## Bi2PoSe2 in R3m
LDA (VWN) results
mean electron effective mass: 0.25 electron masses

## Y2FeCo3Si4 in P-4m2, neutral vacancy on the Si sublattice (V_Si) (next to 2 Co, 2 Fe and 1 Si), 40-atom supercell, referenced to the pure elements
r2SCAN+rVV10 results
remark: doubtful
formation energy: 3.36 eV

## Hf5Nb3CN7 in Pm
r2SCAN results
lattice constant a: 5.532 Å
lattice constant b: 3.180 Å
lattice constant c: 10.52 Å

## Rb2ZnAsH in P21/m
LDA results
mean electron effective mass: 0.33 electron masses

## SrZrN2 in R-3m, neutral vacancy on the Sr sublattice (V_Sr), supercell size: 52 atoms
r2SCAN results
calculated widest gap near the Fermi level: 0.993 eV
calculated gap between filled and empty levels: 0.000 eV

## (001)-oriented MoCo2 surface in Cmcm, 6.1 Å thin film
HSE06 results
density of states within about 0.2 eV of the Fermi level: 0.499 states/eV per atom
spin polarisation near the Fermi level: 30.89 %
largest spin moment on one atom: 1.967 μB

## Ga8Se3S5 in P1, neutral vacancy on the S sublattice (V_S) (site 2 of 5), 32-atom supercell, referenced to the pure elements
r2SCAN+D3(BJ) results
formation energy: 3.62 eV

## Ti4ZnGa11 in P4mm, Hf substituting for Ti (site 2 of 4), 25% Hf
r2SCAN results
lattice constant a: 3.862 Å
lattice constant c: 16.79 Å
mean distance from the doped site to its 12 nearest neighbours: 2.875 Å
change in volume per atom: 2.239 %

## Ga4GeSb2Te in I-42m, Bi substituting for Sb, 1 in 10
HSE06 results
calculated widest gap near the Fermi level: 0.760 eV
calculated gap between filled and empty levels: 0.760 eV

## (010)-oriented Ta2SnO6 surface in C2/m, 3.8 Å thin film
mBEEF results
electron affinity: 3.91 eV

## Cu2P in P4/nmm
mBEEF results
remark: doubtful: it includes the strain energy of another functional's geometry
formation energy: 0.04 eV per atom

## Cs2MgPb in Cmcm, neutral Pb on the Mg site (Pb_Mg), 32-atom supercell, referenced to the pure elements
HSE06 results
formation energy: 0.26 eV

## Nb2WSi3C6 in P3m1
SG4 results
density of states within about 0.4 eV of the Fermi level: 0.290 states/eV per atom

## Sc4TiAl3 in P4/mmm, neutral Sc vacancy, 32-atom cell
PBEsol results
density of states within about 0.4 eV of the Fermi level: 0.844 states/eV per atom
spin polarisation near the Fermi level: 10.85 %
net spin moment of the cell: 10.34 μB
largest spin moment on one atom: 1.641 μB

## Sc12ZrIn3 in P4/mmm, Zn substituting for In (site 2 of 2), 1 in 6
r2SCAN results
substitution energy: 0.99 eV

## Zr6CoIn2 in P-62m
PBEsol+DMFT results
calculated band gap: 0.00 eV